Ba2CaAl2O6 [R-3m] (temperature: 600, mass of: Ca, mass: 173.0) was studied in Boltzmann equation in PET-MAD, on a structure that the potential relaxed and DFT didn't, with Ca's mass set to 173, where its average κL at 600 K (MLIP, BTE, one element's mass modified) equals 1.17 W/(m K), its largest principal value of the MLIP-BTE lattice thermal conductivity tensor at 600 K after mass substitution on one element equals 1.22 W/(m K), its lowest directional κL at 600 K from the phonon Boltzmann transport equation using a machine-learning interatomic potential, with one element's mass modified equals 1.08 W/(m K), its ratio of maximum to minimum directional lattice thermal conductivity at 600 K from the Boltzmann transport equation with a machine learning potential and a modified atomic mass for one element equals 1.14, its directionally averaged lattice thermal conductivity of the isotopically pure crystal at 600 K from the Boltzmann transport equation using a machine-learned interatomic potential, with a modified mass for one element equals 1.18 W/(m K) and its average fractional linewidth Γ/ω at T = 600 K from the ML-potential phonon BTE with a fictitious mass for one atomic species equals 6.40 %.